Calculated properties

## wurtzite AlN with Ca on 8.33% of the cation sites and Ge on 8.33% of the cation sites, stress-free, one quasi-random Al40Ca4Ge4N48 cell
LDA results
static permittivity perpendicular to c (at fixed strain): 8.75
static permittivity along c (at fixed strain): 10.35

## Zn-Si co-doped wurtzite AlN with 16.7% Zn and 16.7% Si on the cation sites, (0001) film, +2% biaxial strain, one Al32Zn8Si8N48 SQS
LDA results
remark: not checked against measurements
static permittivity perpendicular to c (at fixed strain): 9.33
static permittivity along c (at fixed strain): 10.45

## wurtzite GaN with 4.17% Yb on the cation sublattice, zero pressure, one Ga46Yb2N48 SQS
LDA results
remark: not checked against measurements
static permittivity perpendicular to c (at fixed strain): 9.89
static permittivity along c (at fixed strain): 10.97

## wz-GaN, (0001) film, biaxial in-plane strain of 0%
PBEsol results
remark: not checked against measurements
static permittivity perpendicular to c (at fixed strain): 10.11
static permittivity along c (at fixed strain): 11.19

## wurtzite GaN with 33.3% Y on the cation sublattice, (0001) film, 0% biaxial strain, one Ga32Y16N48 SQS
PBEsol results
remark: not checked against measurements
static permittivity perpendicular to c (at fixed strain): 12.17
static permittivity along c (at fixed strain): 15.86

## wurtzite GaN with 45.8% Sc on the cation sublattice, zero pressure, one Ga26Sc22N48 SQS
PBEsol results
remark: not checked against measurements
static permittivity perpendicular to c (at fixed strain): 11.59
static permittivity along c (at fixed strain): 15.16

## Be-Ge co-doped wurtzite AlN with 16.7% Be and 16.7% Ge on the cation sites, zero pressure, one Al32Be8Ge8N48 SQS
r²SCAN results
static permittivity perpendicular to c (at fixed strain): 8.78
static permittivity along c (at fixed strain): 10.05

## wurtzite Ga0.75Sc0.25N with Al on 33.3% of the cation sites, stress-free, one quasi-random Ga20Al16Sc12N48 cell
PBEsol results
remark: not checked against measurements
static permittivity perpendicular to c (at fixed strain): 10.35
static permittivity along c (at fixed strain): 13.08

## wurtzite AlN with 4.17% Gd on the cation sublattice, zero pressure, one Al46Gd2N48 SQS
r²SCAN results
static permittivity perpendicular to c (at fixed strain): 8.20
static permittivity along c (at fixed strain): 9.70

## wurtzite AlN with 33.3% In on the cation sublattice, (0001) film, +1% biaxial strain, one Al32In16N48 SQS
PBEsol results
remark: not checked against measurements
static permittivity perpendicular to c (at fixed strain): 9.92
static permittivity along c (at fixed strain): 11.40

## AlN (wurtzite, overall cation-site occupancy: Mg 25%, Hf 25%, dopants only in every other basal plane), Al24Mg12Hf12N48 periodic cell, no epitaxial constraint, relaxed lattice
r2SCAN+rVV10 results
static permittivity perpendicular to c (at fixed strain): 9.69
static permittivity along c (at fixed strain): 11.69

## wurtzite GaN with Zn on 16.7% of the cation sites and Ti on 16.7% of the cation sites, (0001) film at +2% biaxial strain, one quasi-random Ga32Zn8Ti8N48 cell
PBEsol results
remark: not checked against measurements
static permittivity perpendicular to c (at fixed strain): 12.81
static permittivity along c (at fixed strain): 15.08

## wurtzite-type Al0.75Sc0.25N containing Zr at 18.8% of cation sites and charge-balancing cation vacancies at 6.25% of cation sites, zero pressure, one Al24Sc12Zr9N48 SQS
HSE06 results
static permittivity perpendicular to c (at fixed strain): 10.69
static permittivity along c (at fixed strain): 27.66

## Mg-doped wurtzite Al0.67Sc0.33N with 12.5% cation substitution and compensating N vacancies on 4.17% of N sites, zero pressure, one Al26Sc16Mg6N46 SQS
r²SCAN results
static permittivity perpendicular to c (at fixed strain): 9.82
static permittivity along c (at fixed strain): 14.82

## In-Lu co-doped wurtzite AlN with 4.17% In and 4.17% Lu on the cation sites, zero pressure, one Al44In2Lu2N48 SQS
LDA results
static permittivity perpendicular to c (at fixed strain): 8.44
static permittivity along c (at fixed strain): 10.06

## wurtzite AlN with Ca on 4.17% of the cation sites and Ge on 4.17% of the cation sites, stress-free, one quasi-random Al44Ca2Ge2N48 cell
LDA results
static permittivity perpendicular to c (at fixed strain): 8.35
static permittivity along c (at fixed strain): 9.88

## Mg-Zr co-doped wurtzite GaN with 25% Mg and 25% Zr on the cation sites, zero pressure, one Ga24Mg12Zr12N48 SQS
r²SCAN results
remark: not checked against measurements
static permittivity perpendicular to c (at fixed strain): 11.06
static permittivity along c (at fixed strain): 15.48

## wurtzite Al0.67Sc0.33N with 8.33% La on the cation sublattice, (0001) film, -1% biaxial strain, one Al28Sc16La4N48 SQS
LDA results
remark: not checked against measurements
static permittivity perpendicular to c (at fixed strain): 11.76
static permittivity along c (at fixed strain): 15.47

## wz-ZnO, (0001) film, biaxial in-plane strain of -3%
LDA results
remark: not checked against measurements
static permittivity perpendicular to c (at fixed strain): 9.08
static permittivity along c (at fixed strain): 9.55

## wurtzite ZnO with 50% Cd on the cation sublattice, zero pressure, one Zn24Cd24O48 SQS
HSE06 results
remark: not checked against measurements
static permittivity perpendicular to c (at fixed strain): 9.11
static permittivity along c (at fixed strain): 10.21

## Mg-Ti co-doped wurtzite AlN with 16.7% Mg and 16.7% Ti on the cation sites, (0001) film, 0% biaxial strain, one Al32Mg8Ti8N48 SQS
PBEsol results
remark: not checked against measurements
static permittivity perpendicular to c (at fixed strain): 9.97
static permittivity along c (at fixed strain): 12.60

## wurtzite AlN with 8.33% Gd on the cation sublattice, (0001) film, -2% biaxial strain, one Al44Gd4N48 SQS
LDA results
remark: not checked against measurements
static permittivity perpendicular to c (at fixed strain): 8.69
static permittivity along c (at fixed strain): 10.26

## wurtzite-type Al0.75Sc0.25N containing Si at 6.25% of cation sites and charge-balancing cation vacancies at 2.08% of cation sites, (0001) film, +2% biaxial strain, one Al32Sc12Si3N48 SQS
r2SCAN+rVV10 results
remark: not checked against measurements
static permittivity perpendicular to c (at fixed strain): 9.59
static permittivity along c (at fixed strain): 13.52

## wurtzite GaN with Mg on 25% of the cation sites and Hf on 25% of the cation sites, stress-free, one quasi-random Ga24Mg12Hf12N48 cell
LDA results
remark: not checked against measurements
static permittivity perpendicular to c (at fixed strain): 10.61
static permittivity along c (at fixed strain): 14.44

## wurtzite ZnO with Mg on 25% of the cation sites, with the dopants confined to every second basal plane, stress-free, Zn36Mg12O48 cell
r²SCAN results
remark: not checked against measurements
static permittivity perpendicular to c (at fixed strain): 7.74
static permittivity along c (at fixed strain): 8.52